Computed values

a-InGaZnO4 cooled at a rate of 3 × 10¹² K/s, O atom (bonded to 1 Ga and 3 Zn; 2.75 Å from the defect) at interstitial H (charge -1; as H on metal; nearest metals Zn at 1.8 Å, In at 2.0 Å, Zn at 2.1 Å, Ga at 3.1 Å and Ga at 3.4 Å) by DFT-r2SCAN (remark: not checked against measurements; a learned potential made the glass; usually not the lowest form at this charge; includes a lasting rearrangement of the glass; without the cell's charged background, about 0.2 eV higher per unit of positive charge; with the core hole its sign may differ) => O 1s BE shift (initial state only) vs. mean O BE of the defect-free film 0.17 eV, initial-state O 1s core-level binding energy shift relative to the same atom in the defect-free structure -0.13 eV